First-principles data

formula, symmetry, functional, remark, bulk-to-shear modulus ratio, longitudinal speed of sound [km/s], vt [km/s], average sound velocity [km/s], Debye temperature [K], minimum lattice thermal conductivity κ_min [W m-1 K-1]
In2La3Zn3, Cmcm, r2SCAN, "metallic, and in good metals electrons carry most of the heat", 1.85, 3.68, 2.06, 2.29, 231, 0.49